First-principles data

## ordered Hf0.5Zr0.5O2 in I41/a, No. 88, neutral hafnium vacancy, 24-atom cell, μi = μi(pure element)
r²SCAN+rVV10 results
remark: doubtful: it includes the strain energy of another functional's geometry
E_form: 19.02 eV

## SnGeSi6 in Cm
GFN1-xTB (tight binding) results
B0: 84 GPa

## Sc5AlN6 in C2/m, (100) surface, 20.1 Å film
LDA results
EA: 3.74 eV

## Sn5Li2 in P4/mbm, No. 127, (100) surface, thickness t = 10.2 Å
r2SCAN results
density of states within about 0.2 eV of the Fermi energy: 0.475 states/eV per atom

## ZnNaSb in P4/nmm, No. 129, gold at the zinc position, 1 out of 8
PBEsol results
density of states within about 0.4 eV of the Fermi energy: 0.173 states/eV per atom

## ordered In0.5Ga0.5S0.25Se0.75 in Cm, No. 8
r2SCAN results
hole effective mass mh* harmonically averaged over directions: 0.285 mₑ

## Fe5Si3 in P63/mcm, Mn substituting for Fe (8-fold site), 1 in 20
PBEsol results
lattice parameter a: 6.624 angstrom
unit cell dimension c: 4.629 angstrom
average bond length at the dopant site (8 nearest neighbors): 2.344 angstrom
atomic volume change ΔΩ/Ω0: 0.315 %

## ordered Mg0.6Zn0.4O in R-3m, No. 166, neutral magnesium vacancy (site 2 of 2), 40-atom cell, μi = μi(pure element)
LDA results
remark: doubtful: it includes the strain energy of another functional's geometry
E_form: 8.61 eV

## FeS in P4/nmm, No. 129, free-standing 2D crystal, 1 ML
PBE results
work function Φ: 4.83 eV

## Al2InSb2As in P3m1, No. 156, neutral antimony vacancy (next to 4 Al), 24-atom simulation cell
PBEsol results
average displacement of first-nearest-neighbor atoms away from the defect site: -0.278 angstrom
largest host-atom relaxation distance: 0.891 angstrom

## ordered ZnGe0.5Si0.5N2 in Pc, No. 7, neutral interstitial silicon, 32-atom cell, μi = μi(pure element)
PBEsol results
E_form: 5.96 eV

## GaAlBiYO6 in R3, No. 146
MACE-MPA-0 (machine-learned potential) results
cell volume per atom: 11.6 Å³ per atom

## ordered Ga0.8Al0.2As in Imm2, No. 44
HSE06@PBE results
computed smallest direct gap: 1.394 eV
lab value: Ga0.8Al0.2As (alloy, F-43m): band gap = 1.76 eV (film, low temperature, -400 mV bias, photocurrent onset)

## trigonal Te in P3121, P substituting for Te, 11.1% P
PBE+D3(BJ) results
unit cell dimension c: 5.719 angstrom
average bond length at the dopant site (2 nearest neighbors): 2.608 angstrom
atomic volume change ΔΩ/Ω0: -6.686 %

## ordered Hf0.5Ti0.5Si0.5Ge0.5 in Pmmm, No. 47
PBEsol results
density of states within about 0.4 eV of the Fermi energy: 0.573 states/eV per atom
Ti2SiGe–Hf2SiGe mixing energy (Pmmm endmembers as reference): 11.94 meV per atom

## Hg2K in Imma, No. 74, (110) surface, thickness t = 9.0 Å
MACE-MPA-0 (machine-learned potential) results
surface energy σ: 0.22 J m⁻²